Calculated properties

aqueous oxidation of the Si-Sb bond of SiH2(OH)-SbH2 (a cluster model of antimony-doped silicon) by H2O2 with NH3, multi-step oxidation pathway, 3 extra explicit waters, 1 mol L⁻¹ pre-associated etchant by PBE0-D3(BJ)/SMD//B3LYP-D4 (remark: this method missed its lab check; in ωB97M-V/SMD it lies below a neighboring minimum, so is no barrier from that side) → ΔG_TS2 relative to the free reactants (Si-Sb breaking, T = 25 °C) 32.2 kJ/mol
Si-Ge bond breaking by HF(aq) in SiGe modeled as a SiH2(GeH3)-GeH3 cluster, plus 6 explicit H2O, etchant conc. 1 M, proceeding associatively by LC-ωPBE-D3(BJ)/SMD//B3LYP-D4 (remark: this method missed its lab check; no saddle was found, so a constrained structure stands in for it) → ΔG_TS2 relative to the free reactants (Si-Ge breaking, T = 25 °C) 108.5 kJ/mol
aq. H2O2 oxidation of Al(OH)2(H2O)-SbH2 (Al-Sb bond, AlSb cluster model), 1 M etchant, +3 explicit H2O, multi-step oxidation by r2SCAN-D4/SMD//B3LYP-D4 (remark: this method missed its lab check; includes the metal's uptake of water; the metal may hold too few waters) → relative free energy of the second transition structure (H transfer) at 25 °C, with the sum of the isolated reactants set to zero 7.7 kJ/mol, Gibbs free energy of TS3 relative to separated reactants, Sb-O formation with Al-Sb and O-O cleavage and H transfer, at 25 °C -13.0 kJ/mol
Si–N bond cleavage in Si(CH3)2(NH2)-NHSiH3 (a cluster model of SiCN) by aqueous F⁻ in the presence of NH4⁺, associative route in 1 M pre-associated etchant with 3 extra explicit solvent waters by LC-ωPBE-D3(BJ)/SMD//B3LYP-D4 (remark: this method missed its lab check; in ωB97M-V/SMD it lies below a neighboring minimum, so is no barrier from that side) → ΔG_TS2 relative to the free reactants (Si-N breaking, T = 25 °C) 42.3 kJ/mol